Rh(CH2CHCHCH2)Cp adsorbed on Rh(111) by RPBE//rev-vdW-DF2 (remark: the same calculation in rev-vdW-DF2 missed its lab check; some starts fell apart, so it may be short-lived) -> formation energy (against Rh(CH2CHCHCH2)Cp(g)) -0.57 eV, formation energy (against Rh(s), CH4(g) and H2(g)) 11.21 eV
CCHC(C)O adsorbate on Mo(321) by RPBE//rev-vdW-DF2 (remark: the same calculation in rev-vdW-DF2 missed its lab check) -> formation energy (against CH4(g), H2O(g) and H2(g)) 4.62 eV
Ti(N(CH3)2)2(NH3)Cl2 adsorbed on N/Ti-terminated TiN(100) by rev-vdW-DF2 (remark: this method missed its lab check) -> formation energy (against Ti(s), CH4(g), NH3(g), HCl(g) and H2(g)) -4.24 eV
one F atom replacing one O atom in amorphous Ga-Zn oxide (Ga:Zn atomic ratio 2:1), at an O site originally bonded to Ga at 1.80 Å, Ga at 1.84 Å, Zn at 2.13 Å, Fermi level at the conduction band minimum, against ½F2 and ½O2 by HSE06 (relaxed in HSE06) (remark: a learned potential made the glass; not checked against measurements; one site in one model) -> formation energy (charge +1) -0.35 eV
one F atom replacing one O atom in amorphous In-Zn oxide (In:Zn atomic ratio 1:5), at an O site originally bonded to Zn at 1.93 Å, Zn at 1.99 Å, Zn at 2.04 Å, Zn at 2.07 Å, Fermi level at the conduction band minimum, against ½F2 and ½O2 by HISS (remark: a learned potential made the glass; not checked against measurements; one site in one model) -> formation energy (charge +1) -1.04 eV
Si vacancy near the interface of SiO2 on 4H-SiC(11-20), 6.8 Å into the 4H-SiC from interface 2, at a site bonded to 4 C, Fermi level at the VBM of 4H-SiC, against Si by HISS (remark: one site in one model; not checked against measurements) -> formation energy (charge -1) 10.01 eV, formation energy (charge -2) 12.86 eV, formation energy (charge -3) 16.04 eV, formation energy (charge -4) 19.76 eV
CCHCH(C)O adsorbate on Ir(211) by r2SCAN+rVV10//rev-vdW-DF2 (remark: the same calculation in rev-vdW-DF2 missed its lab check) -> formation energy (against CH4(g), H2O(g) and H2(g)) 4.83 eV
W-site vacancy in a-W₃₉Si₂₃N₃₈, mean over sites by RPBE on r2SCAN geometries (remark: not checked against measurements; a learned potential made the glass; sites were chosen for an easy hop of the host's atom) -> formation energy (against bulk W) 0.97 eV
CH3N adsorbed on Al/Ni-terminated NiAl(110) by RPBE//rev-vdW-DF2 (remark: the same calculation in rev-vdW-DF2 missed its lab check) -> formation energy (against CH4(g), NH3(g) and H2(g)) 1.32 eV
interstitial O in amorphous InGaZnO4 of low density (4.75 g/cm³), at a site where it rests at charge 0 as a peroxide ion, with O bonded to Ga at 1.94 Å, Zn at 2.21 Å, and O bonded to Ga at 2.05 Å, In at 2.21 Å, Fermi level at the conduction band minimum, against ½O2 by HISS (remark: a learned potential made the glass; not checked against measurements, and a related check on crystals missed; one site in one model) -> formation energy (charge 0) 0.74 eV
SiHF adsorbed on Co/Si-terminated CoSi(100) by optB88-vdW//rev-vdW-DF2 (remark: the same calculation in rev-vdW-DF2 missed its lab check) -> formation energy (against HF(g), SiH4(g) and H2(g)) -1.82 eV
CH3C(CH)O adsorbed on Ru(10-15) by r2SCAN+rVV10//rev-vdW-DF2 (remark: the same calculation in rev-vdW-DF2 missed its lab check) -> formation energy (against CH4(g), H2O(g) and H2(g)) 2.00 eV